[PET-OMat-S (machine-learned potential)] Rb2VBr4I2 (space group C2/m): ΔE_f = -1.26 eV per atom
[LDA] monoclinic ordered Hg0.5Zn0.5Se0.5S0.5 (space group Cc), [010] axis strained uniaxially by -2.4% (remark: doubtful: the gap is so narrow that the bands may be crossed or inverted): calculated smallest valence-to-conduction band gap at the same k-point = 0.124 eV
[PBEsol] triclinic ordered Na0.5Li1.5SnO3 (space group P1): B_0 = 66 GPa
[r2SCAN] orthorhombic PbKF3 (space group Pmmn) (remark: doubtful): harmonic mean of the directional hole effective masses = 2.486 m₀
[PBEsol] tetragonal InWHf2 (space group P4/mmm) (remark: without LO-TO splitting): ω_max(Γ) = 171 1/cm
[PBEsol+D3(BJ)] tetragonal Al3AgAs2Te2 (space group P-4m2) (remark: doubtful): static ε_r = 11.2
[SCAN+rVV10] Rb3NbO4 (space group Imm2): ΔE_f = -2.38 eV per atom
[PBEsol] tetragonal Pt6NbTi (space group P4/mmm): average DOS within approximately ±0.2 eV of the Fermi level = 1.098 states/eV per atom, G_VRH = 108.8 GPa, Young's modulus E in the Hill approximation = 288.1 GPa, elastic stiffness coefficient c11 = 385.2 GPa, elastic stiffness coefficient c12 = 217.2 GPa, elastic stiffness coefficient c13 = 215.0 GPa